DFT results

In experiments on Na2S·5H2O (Cmcm), the density is 1.58 g/cm³. With r2SCAN+rVV10, we obtain for Na2S·5H2O (space group Cmcm) a mass per unit volume of 1.66 g/cm³, an energy relative to competing phases of -10 meV per atom and a cohesive energy of the solid of 3.52 eV/atom.
Calculations on orthorhombic ZrWSi (space group Pnma) with r²SCAN yield a mass per unit volume of 9.97 g/cm³, an energy relative to competing phases of -26 meV per atom, a cohesive energy of the solid of 6.79 eV/atom and a N(E<sub>F</sub>) of 0.36 per eV per atom.
In the lab, SnSb2Te4 (R-3m) shows a density of 6.493 g/cm³ (trigonal, calculated from lattice parameters). With r2SCAN+rVV10, we obtain for rhombohedral SnSb<sub>2</sub>Te<sub>4</sub> (space group R-3m) a mass per unit volume of 6.37 g/cm³ and a cohesive energy of the solid of 2.90 eV/atom.
With r2SCAN+rVV10, we obtain for tetragonal In<sub>4</sub>SnBi<sub>4</sub> (space group I4/m) a mass per unit volume of 9.09 g/cm³, an energy relative to competing phases of 131 meV per atom, a cohesive energy of the solid of 2.60 eV/atom and a N(E<sub>F</sub>) of 0.56 per eV per atom.
Calculations on cubic Ba<sub>4</sub>Sr<sub>5</sub>B<sub>6</sub>N<sub>12</sub> (space group P-43m) with r²SCAN yield a mass per unit volume of 4.24 g/cm³, an energy relative to competing phases of 18 meV per atom and a cohesive energy of the solid of 5.38 eV/atom.
With r2SCAN+U, we obtain for cubic Rb<sub>2</sub>LiVO<sub>4</sub> (space group F-43m) a mass per unit volume of 3.52 g/cm³ and an energy relative to competing phases of 89 meV per atom.
Calculations on triclinic WP<sub>12</sub>O<sub>24</sub> (space group P-1) with r²SCAN yield a mass per unit volume of 3.31 g/cm³, an energy relative to competing phases of 65 meV per atom and a cohesive energy of the solid of 5.05 eV/atom.
Calculations on triclinic NiMo<sub>2</sub>O<sub>7</sub> (space group P-1) with r2SCAN+U+rVV10 yield a mass per unit volume of 5.01 g/cm³ and an energy relative to competing phases of 48 meV per atom.
Calculations on tetragonal Li<sub>2</sub>CdSiO<sub>4</sub> (space group I-42m) with r²SCAN yield a mass per unit volume of 4.21 g/cm³ and a cohesive energy of the solid of 4.89 eV/atom.
Measurements on Bi2O3 (P21/c) find a cohesive energy of 1735.6 kJ/mol (298.15 K, enthalpy of atomisation at 298 K). Measurements on Bi2O3 (α (bismite), P21/c) find a density of 9.371 g/cm³ (298 K, X-ray density). Calculations on Bi2O3 (space group P63mc) with r²SCAN yield a mass per unit volume of 10.15 g/cm³, an energy relative to competing phases of 52 meV per atom and a cohesive energy of the solid of 3.85 eV/atom.
Calculations on tetragonal ZnGeN<sub>2</sub> (space group I-42d) with r²SCAN yield a mass per unit volume of 6.09 g/cm³, an energy relative to competing phases of 6 meV per atom and a cohesive energy of the solid of 4.06 eV/atom.
With r²SCAN, we obtain for TiFeOsSi (space group F-43m) a mass per unit volume of 10.66 g/cm³ and a cohesive energy of the solid of 6.13 eV/atom.
When FeTe2 (Pnnm) is measured, the density is 8.094 g/cm³ (300 K) and the cohesive energy is 3.02 eV per atom (atomization enthalpy at 298 K, from formation enthalpy). Calculations on marcasite FeTe2 (space group Pnnm) with r²SCAN yield a mass per unit volume of 8.12 g/cm³, an energy relative to competing phases of 25 meV per atom and a cohesive energy of the solid of 3.13 eV/atom.
Calculations on Sr3BeO4 (space group Pbcm) with r2SCAN+rVV10 yield a mass per unit volume of 4.82 g/cm³, an energy relative to competing phases of 47 meV per atom and a cohesive energy of the solid of 5.63 eV/atom.
With r2SCAN+rVV10, we obtain for trigonal ordered In<sub>0.9375</sub>Ga<sub>0.0625</sub>N (space group P3m1) a mass per unit volume of 6.89 g/cm³, an energy relative to competing phases of 12 meV per atom and a cohesive energy of the solid of 3.89 eV/atom.
With r2SCAN+rVV10, we obtain for orthorhombic ZrSn<sub>2</sub>Se<sub>4</sub> (space group Pbam) a mass per unit volume of 5.36 g/cm³, an energy relative to competing phases of 37 meV per atom and a cohesive energy of the solid of 4.28 eV/atom.